Simulation summary

formula  system  method  remark  result
Al_Hf substitutional defect in the TiN(001)/m-HfO2(010)/TiN(001) heterostructure  3.3 Å from the electrode's outer plane at interface 1, in the monoclinic HfO2, at a site bonded to 7 O, 9.4×10¹³ per cm²  HSE06 hybrid DFT  one site in one model  number of electrons donated to the metal gate by the defect, Bader partitioning -0.51; Bader charge on Al 2.58 e
interstitial hydrogen in a monoclinic HfO2(001) stack between TaN(001) electrodes  8.6 Å from the electrode's outer plane at interface 1, in the monoclinic HfO2, 7.5×10¹³ per cm²  r2SCAN meta-GGA  one site in one model; another charge is nearly as low  number of electrons donated to the metal gate by the defect, Bader partitioning 0.04; Bader charge on H -0.59 e; H–Hf bond length, the shortest bond of the H atom 2.04 Å
Si in place of Hf in the TiN(111)/Hf0.5Zr0.5O2 (orthorhombic)/TiN(111) heterostructure with a surplus of 5.6 O per nm²  2.0 Å from the electrode's outer plane at interface 1, at a site bonded to 7 O, 6.3×10¹³ per cm²  DFT (PBEsol)  one site in one model; the defect moves or rebonds away from this site  number of electrons donated to the metal gate by the defect, Bader partitioning -0.48; Bader charge on Si 0.88 e
Al_Hf in the Pt(111)/m-HfO2(010)/Pt(111) stack  3.1 Å from the electrode's outer plane at interface 1, in the monoclinic HfO2, at a site bonded to 7 O, 9.4×10¹³ per cm²  HSE06 hybrid DFT  one site in one model; the defect moves or rebonds away from this site; run without spin  number of electrons donated to the metal gate by the defect, Bader partitioning -0.48; Bader charge on Al 2.58 e
N on O's site in a stack of monoclinic ZrO2(010) between TiN(001) electrodes with 5.5 more O per nm²  0.7 Å from the electrode's outer plane at interface 1, at a site bonded to 1 Ti + 2 Zr, 9.2×10¹³ per cm²  r2SCAN meta-GGA  one site in one model; the defect moves or rebonds away from this site; includes another atom's leaving its site  number of electrons donated to the metal gate by the defect, Bader partitioning 0.12; length of the N atom's shortest bond, to N 1.36 Å; Bader charge on N -0.96 e
Nb in place of Al in the a-Al2O3 stack between Mo(110) electrodes, with an added 6.2 O/nm²  2.1 Å from the electrode's outer plane at interface 1, at a site bonded to 5 O, 8.9×10¹³ per cm²  HSE06 hybrid DFT  one site in one model  number of electrons donated to the metal gate by the defect, Bader partitioning 0.27; Bader charge on Nb 2.08 e
substitutional N at the O site in an amorphous Al2O3 stack between TiN(001) electrodes  2.1 Å from the electrode's outer plane at interface 1, at a site bonded to 3 Al + 1 Ti, 8.6×10¹³ per cm²  r2SCAN meta-GGA  one site in one model  number of electrons donated to the metal gate by the defect, Bader partitioning -0.53; N–Al bond length, the shortest bond of the N atom 1.81 Å; Bader charge on N -2.27 e
interstitial O in a stack of amorphous HfO2 and amorphous SiO2 between TiN(001) electrodes with 1.7 more O per nm²  2.0 Å from the electrode's outer plane at interface 1 (with the amorphous HfO2), 8.6×10¹³ per cm²  LAK  one site in one model; the defect moves or rebonds away from this site  number of electrons donated to the metal gate by the defect, Bader partitioning -1.00; Bader charge on O -1.36 e
interstitial oxygen in a stack of amorphous Al2O3 sandwiched between Ru(0001) electrodes  1.4 Å from the electrode's outer plane at interface 1, 10.5×10¹³ per cm²  DFT (PBEsol)  one site in one model  number of electrons donated to the metal gate by the defect, Bader partitioning -0.95; Bader charge on O -1.28 e
La on Al's site in a stack of amorphous Al2O3 between TaN(001) electrodes with 4.8 more O per nm²  2.6 Å from the electrode's outer plane at interface 1, at a site bonded to 4 O, 8.0×10¹³ per cm²  LAK  one site in one model  number of electrons donated to the metal gate by the defect, Bader partitioning 0.05; Bader charge on La 2.14 e
N substituting for O in a stack of amorphous HfO2 sandwiched between W(110) electrodes, with 6.2 nm⁻² of excess O  1.3 Å from the electrode's outer plane at interface 1, at a site bonded to 1 Hf + 2 W, 8.8×10¹³ per cm²  LAK  one site in one model  number of electrons donated to the metal gate by the defect, Bader partitioning -0.38; Bader charge on N -1.62 e
interstitial oxygen in a monoclinic HfO2(001) stack between Ti3AlC(001) electrodes  1.9 Å from the electrode's outer plane at interface 1, 7.5×10¹³ per cm²  HSE06 hybrid DFT  one site in one model; run without spin  number of electrons donated to the metal gate by the defect, Bader partitioning -0.83; Bader charge on O -1.55 e
La at the position of one Hf atom in amorphous HfO2 between Ru(0001) electrodes  2.6 Å from the electrode's outer plane at interface 1, at a site bonded to 5 O + 3 Ru, 10.5×10¹³ per cm²  r2SCAN meta-GGA  one site in one model  number of electrons donated to the metal gate by the defect, Bader partitioning -0.36; La–O bond length, the shortest bond of the La atom 2.22 Å; Bader charge on La 2.01 e
N on O's site in a stack of amorphous Al2O3 between W(110) electrodes  1.4 Å from the electrode's outer plane at interface 1, at a site bonded to 1 Al + 3 W, 8.8×10¹³ per cm²  LAK  one site in one model; unstable Bader basins  number of electrons donated to the metal gate by the defect, Bader partitioning -0.31; Bader charge on N -1.82 e